formula, space group, method, result
TiPt2Al2, Pmmn, DFT-r2SCAN, reflectivity at 450 nm 45 %; reflectivity at 550 nm 51 %; reflectivity at 633 nm 50 %; reflectivity at 650 nm 51 %
Cu2CdB2O6, P21/c, r²SCAN+U, total magnetic moment per atom 0.0 Bohr magnetons per atom
Bi1 La3 O7, Cmcm, DFT-r2SCAN, modulus of elasticity in shear 64.6 GPa; Young modulus 167 GPa; Poisson ratio (ν) 0.29; density 6.96 g/cm^3; bulk modulus B 135 GPa; universal elastic anisotropy index 0.06
Rb3Tl3HgF8, R-3m, r²SCAN shifted to the HSE06 gap, long-wavelength index of refraction 1.67; high-frequency dielectric constant ε∞ 2.79; optical constant n at 589 nm 1.70; static electronic birefringence 0.006; double refraction for 589 nm light 0.007; Abbe number 28